Simulation summary

With r2SCAN, we obtain for VO2F (P1) a density of 3.51 g/cm³ and a cohesive energy of 5.45 eV/atom.

With r2SCAN, we obtain for Fe3B5 (P21/m) a density of 6.01 g/cm³, an energy above competing phases of 72 meV/atom, a cohesive energy of 5.75 eV/atom and a states at Fermi level of 0.43 per eV per atom.

With r²SCAN+rVV10, we obtain for orthorhombic TiRu2P3 (Pnma, no. 62) (without spin polarization) a density of 6.67 g/cm³, a cohesive energy of 5.59 eV/atom and a states at Fermi level of 0.332 per eV per atom.

Calculations on monoclinic AgNiFe4F15 (P21/m, no. 11) with r²SCAN+U yield a density of 4.05 g/cm³.

With r2SCAN, we obtain for tetragonal Ba2LaAg2 (P4/mmm, no. 123) a density of 5.31 g/cm³, an energy above competing phases of 115 meV/atom, a cohesive energy of 2.85 eV/atom and a states at Fermi level of 1.02 per eV per atom.

With r²SCAN+rVV10, we obtain for BiOS (P-1) a density of 7.29 g/cm³ and an energy above competing phases of 25 meV/atom.

With r2SCAN, we obtain for tetragonal MnFe3PtB4 (P42mc, no. 105) a density of 9.30 g/cm³, an energy above competing phases of 52 meV/atom, a cohesive energy of 5.59 eV/atom and a states at Fermi level of 0.47 per eV per atom.

Calculations on orthorhombic LuMnSi (Pnma, no. 62) with r2SCAN yield a density of 8.00 g/cm³, an energy above competing phases of -31 meV/atom, a cohesive energy of 4.73 eV/atom and a states at Fermi level of 0.69 per eV per atom.